{"formula": "Sc3Zr6Hg4B16", "sg": "P3m1, no. 156", "xc": "r²SCAN", "calculated band gap [eV]": 0.00}
{"formula": "AgPbAuO2", "sg": "C2/c, no. 15", "xc": "G0W0 with spin-orbit coupling", "calculated band gap [eV]": 1.55}
{"formula": "Sc4C3", "sg": "I-43d, no. 220", "xc": "HSE", "calculated band gap [eV]": 1.01}
{"formula": "BaMn2P2", "sg": "I4/mmm, no. 139", "xc": "r²SCAN", "calculated band gap [eV]": 0.47}
{"formula": "FeNi2Si3", "sg": "P-3m1", "xc": "r²SCAN", "calculated band gap [eV]": 0.00}
{"formula": "Sr6Mg2Sb2Te5", "sg": "R-3m", "xc": "r²SCAN+rVV10", "calculated band gap [eV]": 1.52}
{"formula": "CsSi3BP4", "sg": "C2/m", "xc": "vdW-DF-cx", "calculated band gap [eV]": 1.35}
{"formula": "InAlSe2", "sg": "C2/c", "xc": "HSE", "calculated band gap [eV]": 1.65}
{"formula": "MgCd3Te4", "sg": "Amm2, no. 38", "xc": "HSE", "calculated band gap [eV]": 1.91}
{"formula": "In2HfBr6", "sg": "Fm-3m", "xc": "r²SCAN", "calculated band gap [eV]": 3.31}
{"formula": "Pb2GeO6", "sg": "Pbcn, no. 60", "xc": "HSE", "calculated band gap [eV]": 0.69}
{"formula": "LiCu2TaSe4", "sg": "P-42m, no. 111", "xc": "DD-r²SCANH with spin-orbit coupling", "calculated band gap [eV]": 2.87}
{"formula": "RbKF2", "sg": "P63/mmc, no. 194", "xc": "DD-r²SCANH with spin-orbit coupling", "calculated band gap [eV]": 11.51}
{"formula": "KCu16Be7Si8Te31Br", "sg": "Cm, no. 8", "xc": "HSEsol", "calculated band gap [eV]": 0.86}
{"formula": "NaLaMgTeO6", "sg": "P21", "xc": "HSE", "calculated band gap [eV]": 4.74}
{"formula": "Bi5InO6(NO3)4F2", "sg": "P2", "xc": "HSE", "calculated band gap [eV]": 3.83}